Ba2MgAl2As4 (C2/m) by DFT (r2SCAN) => mean bond length between the Mg site and its 10 nearest neighbours 3.118 angstrom